Re in P63/mmc, O trapped at a vacancy, O next to 3 Re, including the vacancy's formation, O taken from O2 gas / PBEsol on rescaled r2SCAN geometries (remark: not checked against measurements) / heat of solution without zero-point correction 1.29 eV / solution energy including r2SCAN zero-point energy 1.33 eV
stibnite Sb2S3 in Pnma, C on S's site, on the 4c site with 3 Sb neighbours at a mean 2.72 Å / DFT-HSE06 (remark: a further charge may be stable) / highest stable defect charge state 6 e / minimum stable charge q_min -2 e
beta-silicon nitride, O atom occupying a N lattice site neighboring a Hf atom occupying a Si lattice site, charge -3, on the N site with 3 Si at 1.73 to 1.74 Å, atom: Hf with 1 O at 1.99 Å and 3 N at 2.08 to 2.22 Å, part of the defect / r2SCAN ΔSCF (remark: such values missed their lab check, which had only other elements; the frozen core may make Hf's shifts 10 to 20% too large) / ΔEB(Hf 4f) relative to Hf_Si (q = 0) -2.15 eV / Hf 4f initial-state CLS vs. Hf_Si (q = 0) -1.99 eV / final-state contribution to the Hf 4f core-level shift relative to Hf on the Si site in charge state 0 -0.16 eV
amorphous Ta2O5 film with TiN(001) top and bottom electrodes and 5.2 × 10¹⁴ cm⁻² of extra oxygen, O atom (bonded to 1 Al at 1.79 Å and 1 Ta at 1.87 Å with an angle of 144°; bonded to the added Al; 2.0 Å into the amorphous Ta2O5 from the electrode's outer plane) at Al on Ti's site (0.3 Å outside the electrode's outer plane) in a stack / PBEsol ΔSCF on r2SCAN geometries (remark: atoms' shifts narrowly missed their lab check; one small model of the interface; the shift's zero is unsure by a few tenths of an eV) / ΔEB(O 1s) relative to the mean EB 3 to 5.5 Å from the metal in amorphous Ta2O5 without the defect -0.58 eV / initial-state binding-energy shift ΔE_init of O 1s w.r.t. the site average in pristine a-Ta2O5 at a distance of 3 to 5.5 Å from the metal -0.60 eV / O 1s final-state shift relative to the mean line of defect-free amorphous Ta2O5 between 3 and 5.5 Å from the metal 0.02 eV
amorphous SiO2 with 4.1 OH per nm², Nb atom (in Cl3Nb; bonded to 3 Cl, and to 2 O of the surface) of the adsorbed product of the step O-H* + O-NbCl4* → (O)2NbCl3* + HCl (earlier: NbCl5 binds at O-H and loses Cl as HCl), coverage 0.69 per nm² / PBEsol ΔSCF on r2SCAN+rVV10 geometries (remark: its lab check passed, but had no case like this; one small patch, and a learned potential made the glass; the surface is metastable, as it has a lower form; its calibration, in a metal, may not carry over; the product may have lower forms; less sure, as electrons probably drifted into a level that the hole pulls down; less sure for a transition metal in a compound) / Nb 3d5/2 core-level binding energy (CLBE, from the surface's pre-adsorption vacuum level, aligned to one measured peak) 213.52 eV
interstitial O near the interface of amorphous HfO2 on monolayer MoS2, 0.0 Å into the monolayer MoS2 from interface 2, bonded to 1 Hf + 1 S at charge 0, bonded to 1 Hf + 1 S at charge -2 / HSE06+D3(BJ) (remark: one site in one model; shallow levels aren't counted; includes a wider rearrangement of the stack) / stable charge q (EF at the ML MoS2 VBM) 0.00 e / most stable charge state for EF at the CBM of single-layer MoS2 -2 e
TiN (titanium nitride) in Fm-3m, #225, (153) facet, bulk-terminated steps on Ti-terminated (111) terraces, second most stable edge termination in PBEsol at chemical potentials midway between the elemental limits, lowest-coordinated atom Ti (CN = 2), stoichiometric / RPBE on rescaled PBEsol geometries (remark: not checked against measurements) / surface formation energy (chemical potentials midway between the pure elements' limits) 3.02 J/m²
single Bi atom adsorbed at the B step edge (triangular microfacet) of Cu(111) / r2SCAN+rVV10 / energy change on moving from the terrace to the foot of the step -0.689 eV
polar orthorhombic (Pca21) HfO2 with Mg on 6.25% of the cation sites and Mo on 6.25% of the cation sites, stress-free, one quasi-random Hf28Mg2Mo2O64 cell, uniform polarization reversal with the polar and spacer layers swapping roles / r2SCAN+rVV10 (remark: not checked against measurements) / energy of the switched state relative to the initial state, with the dopant sites unchanged 4.2 meV per formula unit / Ps along c (ΔP/2) 53.7 μC/cm2
alpha-germanium, lattice vacancy neighboring a substitutional S atom, at the measured lattice, charge -1, spin 1/2, about Cs symmetry, nucleus: Ge with 4 Ge at 2.46 to 2.53 Å, 2.53 Å from the atom with the most spin, mean of 2 alike / DFT-HSE06 (remark: probably depends on the cell's size; sensitive to the k-mesh) / atomic spin population (Voronoi partitioning) 0.070 electrons / s-projected spin magnetization within the atom's PAW sphere 0.008 electrons / l = 1 component of the spin population in the atom's PAW sphere 0.032 electrons / d-projected spin magnetization within the atom's PAW sphere 0.002 electrons
GB diffusion of Si in the Σ5 (310)[001] symmetric tilt GB of fcc Ir / DFT-r2SCAN (remark: this method missed its lab check) / E_seg relative to the most stable bulk Ir site (negative = bound) -0.91 eV
N_O with an additional F near the a-SiO2/a-InGaZnO4 interface, model 2, distance from interface 1 into the amorphous InGaZnO4: 3.5 Å / DFT-HSE06 (remark: one site in one model; includes a wider rearrangement of the stack; an unsure charge correction; not checked against measurements) / energy of reaction for passivation, atoms referenced to F2 molecules, Fermi energy at midgap of a-InGaZnO4 (negative = exothermic) -2.01 eV / defect passivation energy using HF precursor, 1/2 H2 released, mid-gap Fermi level of amorphous InGaZnO4 (negative = energy released) 0.89 eV
Si_Ni at the CSL interface between NiAl(110) and wurtzite AlN(000-1) with N termination of the AlN, one solute atom per 0.93 nm², with AlN strained 3.7% and -2.7% to fit a 8:11 surface-cell match at 12.4° rotation / DFT-r2SCAN (remark: not checked against measurements; an idealized interface, with no sites tried inside the AlN) / minimum segregation energy over all sites, relative to a substitutional site in bulk NiAl (negative if bound) -2.55 eV
amorphous-phase SrTiO3, reaction Sr-O + NH3 → Sr-NH2 + H-O of one molecule with one Sr-O bond, at one 2.79 Å bond picked as typical, with the attacked Sr bonded to 8 O, and the leaving O to 3 Ti and 2 Sr at angles of 75°, 83°, 88° and 161° to the bond / r2SCAN on r2SCAN+rVV10 geometries (remark: the same calculation in r2SCAN+rVV10 missed its lab check on reaction energies; a learned potential made the glass; other bonds change too; the search is unsure in glasses with a metal; the attacked bond doesn't fully break) / energy change on reaction, starting from the free gas and the gas-free glass (negative when favoured) 1.53 eV
gas-phase protolysis Si(CH3)(N(CH3)2)(OCH3)2 + CH3OH → Si(N(CH3)2)(OCH3)3 + CH4 / ωB97X-D3(BJ) / Δ‡S at 298 K and 1 bar (singlet PES, referenced to separated reactants) -204.8 J/(mol K) / ZPE correction to the singlet barrier height measured from the isolated reactants -1.6 kJ mol⁻¹
rutile GeO2 (P42/mnm) with H on 3.12% of the O sites (2.2×10²¹ cm⁻³), periodic array of neutral dopants, at the undoped r2SCAN lattice, no spin-orbit coupling / HSE06 on r2SCAN geometries (remark: not checked against measurements; dopant states pin the Fermi level, so the carrier count is an estimate) / dopant-induced VB edge shift (host-core reference) -0.101 eV / valence-band-edge spectral weight after doping 94 % / VBM weight on H 0.0 % / doping-induced conduction band edge shift (aligned at the host cores) 0.230 eV / spectral weight retained by the conduction band edge 93 % / H contribution to the conduction band minimum 2.1 %